## PtAu [P4/nmm]
EAM (force field) results
energy relative to the CuPt-type phase: -76.10 meV per atom